Calculations on Zr on In's site next to a vacancy of In in bixbyite In2O3 (Ia-3) (charge -1, spin 1/2, on the In site with 6 O at a mean 2.18 Å and the In site with 6 O at a mean 2.19 Å, about C1 symmetry, nucleus: In with 6 O at 2.12 to 2.22 Å, 2.16 Å from the atom with the most spin) with DD-PBE0 on HSE06 geometries (remark: this charge is never the stable one) yield an e²Qq/h of ¹¹⁵In of -104 MHz and a local spin population from Voronoi analysis of -0.006 electrons.